DFT results

At the PET-OMAD-S (machine-learned potential) level, Cu₂Te in P6₃/mmc shows an average volume per atom of 18.8 Å3/atom.